We ran PBE on zirconium [Fm$\bar{3}$m] and found that its electronic density of states near the Fermi level (within about 0.2 eV) is 1.503 states/eV per atom, its Fermi velocity averaged over the Fermi surface is 4.821 10⁵ m/s, its polarization-averaged intraband plasma energy is 6.578 eV and its product of resistivity and electron mean free path, averaged over directions is 5.887 10⁻¹⁶ Ω m².
When B2 ruthenium aluminide is calculated with optB86b-vdW, the electronic density of states near the Fermi level (within about 0.2 eV) is 0.799 states/eV per atom, the Fermi velocity averaged over the Fermi surface is 5.532 10⁵ m/s, the polarization-averaged intraband plasma energy is 7.779 eV and the product of resistivity and electron mean free path, averaged over directions is 5.576 10⁻¹⁶ Ω m².
When TiWRhCu [P4mm] is calculated with r2SCAN+SOC, the electronic density of states near the Fermi level (within about 0.2 eV) is 0.680 states/eV per atom and the Fermi velocity averaged over the Fermi surface is 2.712 10⁵ m/s.
We ran PBEsol on fluorite-type AuGa$_{2}$ (-2.4% [001] uniaxial strain) and found that its electronic density of states near the Fermi level (within about 0.2 eV) is 0.304 states/eV per atom, its Fermi velocity averaged over the Fermi surface is 11.22 10⁵ m/s, its polarization-averaged intraband plasma energy is 7.638 eV, its free-carrier plasma energy in the ab plane is 7.740 eV, its Drude ħω_p (c-axis component) is 7.428 eV and its product of resistivity and electron mean free path, averaged over directions is 10.35 10⁻¹⁶ Ω m².
We ran LDA on cubic Laves phase TaBe$_{2}$ and found that its electronic density of states near the Fermi level (within about 0.2 eV) is 0.672 states/eV per atom.
We ran PBE on TaNbMo$_{2}$ [Fm$\bar{3}$m] and found that its electronic density of states near the Fermi level (within about 0.2 eV) is 0.616 states/eV per atom and its Fermi velocity averaged over the Fermi surface is 7.662 10⁵ m/s.
We ran PBEsol on WC-type molybdenum phosphide (+0.75% [1$\bar{1}$00] uniaxial strain) and found that its electronic density of states near the Fermi level (within about 0.2 eV) is 0.391 states/eV per atom, its Fermi velocity averaged over the Fermi surface is 6.207 10⁵ m/s, its polarization-averaged intraband plasma energy is 5.540 eV, its product of resistivity and electron mean free path, averaged over directions is 10.93 10⁻¹⁶ Ω m², its energy difference ΔE with respect to the unstrained lattice is 0.734 meV/atom and its uniaxial normal stress (compression negative) is 2.173 GPa.
When rock-salt ScSb [Fm-3m] (at 4.5 GPa) is calculated with PBEsol, the electronic density of states near the Fermi level (within about 0.2 eV) is 0.185 states/eV per atom, the Fermi velocity averaged over the Fermi surface is 7.247 10⁵ m/s, the Hill-averaged shear modulus G$_{H}$ is 40.82 GPa, the polycrystalline Young's modulus (Hill) is 106.3 GPa, the C11 is 213.5 GPa and the C12 is 27.44 GPa.
When NaAlGe [P4/nmm] is calculated with WC (remark: doubtful), the electronic density of states near the Fermi level (within about 0.2 eV) is 0.143 states/eV per atom.
When NiAs-type IrSn ((0001) in-plane biaxial strain of +1.6%) is calculated with r2SCAN, the electronic density of states near the Fermi level (within about 0.2 eV) is 0.408 states/eV per atom, the Fermi velocity averaged over the Fermi surface is 7.753 10⁵ m/s, the polarization-averaged intraband plasma energy is 6.293 eV, the free-carrier plasma energy in the ab plane is 6.799 eV, the Drude ħω_p (c-axis component) is 5.136 eV and the product of resistivity and electron mean free path, averaged over directions is 11.13 10⁻¹⁶ Ω m².
When hcp lead [P6$_{3}$/mmc] is calculated with PBE, the electronic density of states near the Fermi level (within about 0.2 eV) is 0.537 states/eV per atom.
We ran optB88-vdW on MgAgAs-type LuAuSn and found that its electronic density of states near the Fermi level (within about 0.2 eV) is 0.072 states/eV per atom.
When Nb3W3Al2 [R32] is calculated with rev-vdW-DF2, the electronic density of states near the Fermi level (within about 0.2 eV) is 0.931 states/eV per atom.
When C15 RbBi$_{2}$ (at the lattice parameters of KBi$_{2}$) is calculated with SCAN (remark: doubtful), the electronic density of states near the Fermi level (within about 0.2 eV) is 0.277 states/eV per atom.
When NbTaMo [I4mm] is calculated with r2SCAN, the electronic density of states near the Fermi level (within about 0.2 eV) is 0.884 states/eV per atom and the Fermi velocity averaged over the Fermi surface is 5.118 10⁵ m/s.
When ZrTaB$_{2}$ [P4/mmm] is calculated with PW91, the electronic density of states near the Fermi level (within about 0.2 eV) is 0.326 states/eV per atom and the Fermi velocity averaged over the Fermi surface is 7.538 10⁵ m/s.